We ran EAM (force field) on CuNi3 (Pm-3m) (at 8 GPa) and found that its lowest Γ-point phonon frequency excluding acoustic modes (imaginary reported as negative) is 218.4 cm-1.